Calculated properties

[r2SCAN+rVV10] NaAg3Cl6 (space group Cmmm): DOS at EF = 0.32 per eV per atom
[r2SCAN meta-GGA] VSb2 (vanadium diantimonide) (space group C2/m, monoclinic): DOS at EF = 0.20 per eV per atom
[r2SCAN meta-GGA] Y2FeIrAl4 (space group Amm2, orthorhombic): DOS at EF = 0.60 per eV per atom
[r2SCAN+rVV10] CaInTe2 (space group P4/mmm, tetragonal): DOS at EF = 0.28 per eV per atom
[r2SCAN meta-GGA] ScZrPt4Si2 (space group Amm2, orthorhombic): DOS at EF = 0.29 per eV per atom
[r2SCAN meta-GGA] ZrTi3Nb (space group C2/m): DOS at EF = 1.34 per eV per atom
[r2SCAN meta-GGA] Ba4Pt3Au (space group Pmm2, orthorhombic): DOS at EF = 0.31 per eV per atom
[r2SCAN meta-GGA] Mg3Rh (space group P63cm): DOS at EF = 0.41 per eV per atom
[r2SCAN meta-GGA] LaCu2Au4 (space group I4/mmm, tetragonal): DOS at EF = 0.57 per eV per atom
[r2SCAN meta-GGA] YRh4Zn8 (space group I4/mmm, tetragonal): DOS at EF = 0.32 per eV per atom
[r2SCAN meta-GGA] Ti2NbC2 (space group C2/c): DOS at EF = 0.45 per eV per atom
[r2SCAN meta-GGA] Nb12Ga3Si (space group Pmmm): DOS at EF = 1.42 per eV per atom
[r2SCAN meta-GGA] NbW5Mo2 (space group I4/mmm, tetragonal): DOS at EF = 0.42 per eV per atom
[r2SCAN+rVV10] Hg4CdSe5 (space group I-4m2): DOS at EF = 0.004 per eV per atom
[r2SCAN meta-GGA] ScMoMn (space group Imma): DOS at EF = 0.71 per eV per atom
[r2SCAN meta-GGA] Zr2IrAu (space group P4/mmm): DOS at EF = 0.84 per eV per atom